DFT results

| compound | case | method | remark | result |
|---|---|---|---|---|
| reaction Ru(Me-amd)2(CO)2* → Ru(Me-amd)2(CO)* + CO* on Ru(10-15) precovered with 5.9 O per nm² | 1.69 nm² cell, Me-amd: N,N'-dimethylacetamidinate | RPBE//rev-vdW-DF2 | the layer rearranges into a higher form than its reference, and a lower one may exist; the search may have missed a lower arrangement of the layer; only an estimate, as no saddle converged | energy of the transition state relative to the gas-phase reactant 0.74 eV |
| reaction Ir(acac)(CO)2* → Ir(acac)(CO)* + CO* on Ir(211) precovered with 7.7 CO per nm² | 1.82 nm² cell, acac: acetylacetonate | r2SCAN+rVV10//rev-vdW-DF2 | the same calculation in rev-vdW-DF2 missed its lab check on clean surfaces' barriers | energy of the transition state relative to the gas-phase reactant -2.73 eV; energy of the transition state less that on the clean surface, both relative to the gas 2.37 eV |
| the reaction SiH3Cl* → SiH3* + Cl* on Si-terminated tetragonal MoSi2(112) precovered with 16.9 F per nm² | 1.24 nm² cell | optB88-vdW//rev-vdW-DF2 | the same calculation in rev-vdW-DF2 missed its lab check on clean surfaces' barriers; the layer has a lower arrangement that the search missed; the surface itself rearranges; may include a further rebuilding of the surface | energy of the transition state relative to the gas-phase reactant 2.43 eV; energy of the transition state less that on the clean surface, both relative to the gas 2.42 eV |
| the reaction Al(CH3)3* → Al(CH3)2* + CH3* on Mo(110) precovered with 6.2 O per nm² | 1.12 nm² cell | r2SCAN+rVV10//rev-vdW-DF2 | the same calculation in rev-vdW-DF2 missed its lab check on clean surfaces' barriers | energy of the transition state relative to the gas-phase reactant -1.55 eV |
| CH$_{3}$OH* decomposition to CH$_{2}$OH* + H* over Rh(211) in the presence of coadsorbed ethylcyclopentadienyl (EtCp) at 1.7 nm⁻² | slab cell with a surface area of 1.78 nm² | RPBE//rev-vdW-DF2 | any barrier to entering the layer is left out | energy of the transition state relative to the gas-phase reactant 0.71 eV |
| the reaction AlH2(acac)* → AlH(acac)* + H* on Al-terminated Ni2Al3(10-11) | acac: acetylacetonate | r2SCAN+rVV10//rev-vdW-DF2 | the same calculation in rev-vdW-DF2 missed its lab check | energy of the transition state relative to the gas-phase reactant -2.80 eV |
| the reaction Ru(Me-amd)2(CO)2* → Ru(Me-amd)2(CO)* + CO* on Al-terminated RuAl(100) precovered with 2.5 CH3 per nm² | 1.61 nm² cell, Me-amd: N,N'-dimethylacetamidinate | rev-vdW-DF2 | this method missed its lab check on clean surfaces' barriers; the barrier may be far too high, as the path may not begin at the reactant's lowest pose; the saddle has no imaginary mode on a rigid slab; any barrier to entering the layer is left out; DFT didn't follow the whole path | energy of the transition state relative to the gas-phase reactant -1.58 eV |
| the reaction SiHCl3* → SiCl3* + H* on Co/Si-terminated CoSi(100) precovered with 1.9 (Cp) per nm² | 1.56 nm² cell | rev-vdW-DF2 | this method missed its lab check on clean surfaces' barriers; any barrier to entering the layer is left out | energy of the transition state relative to the gas-phase reactant -0.23 eV |
| reaction Ni(tmeda)Cl2* → NiCl2* + tmeda* on Ni/Si-terminated NiSi(111) precovered with 3.9 I per nm² | 1.54 nm² cell, tmeda: tetramethylethylenediamine | RPBE//rev-vdW-DF2 | the path may rise further; any barrier to entering the layer is left out; only an estimate, as no saddle converged; may be bound too weakly, as this method favours another spin | energy of the transition state relative to the gas-phase reactant 1.19 eV |
| Si$_{2}$Cl$_{6}$* → SiCl$_{2}$SiCl$_{3}$* + Cl* step on Si-terminated Mo$_{3}$Si(110) at a PF$_{3}$ precoverage of 3.0 nm⁻² | slab cell with a surface area of 1.35 nm² | optB88-vdW//rev-vdW-DF2 | the same calculation in rev-vdW-DF2 missed its lab check on clean surfaces' barriers; the layer rearranges into a higher form than its reference, and a lower one may exist; any barrier to entering the layer is left out | energy of the transition state relative to the gas-phase reactant -0.45 eV |
| reaction Al(Cp)* → Al* + (Cp)* on Al-terminated NiAl(100) | - | r2SCAN+rVV10//rev-vdW-DF2 | the same calculation in rev-vdW-DF2 missed its lab check; the barrier may be far too high, as the path may not begin at the reactant's lowest pose | energy of the transition state relative to the gas-phase reactant -2.19 eV |
| the reaction Al(C2H5)3* → Al(C2H5)2* + C2H5* on Al-terminated Al3Ti(110) precovered with 7.1 Br per nm² | 1.4 nm² cell | optB88-vdW//rev-vdW-DF2 | the same calculation in rev-vdW-DF2 missed its lab check on clean surfaces' barriers; the layer has a lower arrangement that the search missed; the surface itself rearranges; the search may have missed a lower arrangement of the layer; may include a further rebuilding of the surface; only an estimate, as no saddle converged | energy of the transition state relative to the gas-phase reactant 0.55 eV |